Simulation summary

Compound  Symmetry  System  Theory  Remark  Surface energy per unit area [J m⁻²]
BaScAgS2Se  Cmcm  (110) surface, 11.5 Å film  PBEsol  -  0.48
Cu$_{2}$GeS$_{2}$Te (100)  No. 44  7.8 Å film  r²SCAN+rVV10  -  0.52
plutonium monoantimonide (PuSb)  No. 225  (110) surface, 10.9 Å film  MACE-MPA-0 (machine-learned potential)  -  0.99
rubidium iodate (RbIO$_{3}$)  No. 31  (110) surface, 10.9 Å film  LDA  doubtful: it includes the strain energy of another functional's geometry  0.37
Ni$_{3}$CuAl$_{2}$ (110)  No. 123  4.1 Å film  LDA  doubtful: it includes the strain energy of another functional's geometry  1.97
copper germanium sulfide (Cu$_{2}$GeS$_{3}$)  No. 44  (010) surface, 22.1 Å film  SG4  doubtful: it includes the strain energy of another functional's geometry  0.31
WNi$_{8}$ (001)  No. 139  3.5 Å film  PET-OMat-S (machine-learned potential)  -  2.47
NbW (100)  No. 129  11.3 Å film  PBEsol  -  2.95
Zr$_{3}$Zn$_{4}$In$_{2}$ (010)  No. 12  8.8 Å film  PET-OMat-S (machine-learned potential)  -  1.22
ScAl$_{2}$ (10$\bar{1}$0)  No. 194  13.8 Å film  LDA  doubtful: it includes the strain energy of another functional's geometry  1.53
Sr$_{5}$S$_{4}$Se (100)  No. 12  6.1 Å film  MACE-MPA-0 (machine-learned potential)  -  1.10
MgZrRhZn (110)  No. 216  6.8 Å film  PBEsol  -  1.55
BaPd$_{2}$Ga (11$\bar{2}$0)  No. 166  4.4 Å film  PBEsol  -  0.98
ZnSnAsSb (010)  No. 9  4.3 Å film  HSE06  -  0.45
PtSn$_{2}$ (010)  No. 14  13.1 Å film  r²SCAN+SOC  doubtful: it includes the strain energy of another functional's geometry  0.85
Ru$_{5}$Pt (11$\bar{2}$0)  No. 187  6.8 Å film  HSE06  doubtful: it includes the strain energy of another functional's geometry  3.38